{"formula": "Pca2_1 ZrO2 (010) slab in vacuum (2 cation layers)", "case": "polar axis [001], F-substituted surfaces, 2 O per 27 Å² on each face exchanged for 2 F apiece", "xc": "r2SCAN+rVV10", "remark": "not checked against measurements; the film left that phase as it relaxed, and what it became depends on the search; rough, as the bare film leaves this phase", "reaction energy relative to the bare film per O replaced by 2 F, consuming HF and releasing H2O (negative if favorable) [eV]": -2.503}
{"formula": "a free-standing (111) film of 5 cation layers cut from polar orthorhombic (Pca21) HfO2", "case": "polar axis c, with 1 H2O taken up on each face per 45 Å² cell", "xc": "one-shot HSE06 on r2SCAN+rVV10 orbitals and geometries", "remark": "the same calculation in r2SCAN+rVV10 missed its lab check; includes the effect of the field from its faces' net charge", "average adsorption energy E_ads per H2O molecule, referenced to the clean slab (negative if favourable) [eV]": -1.473}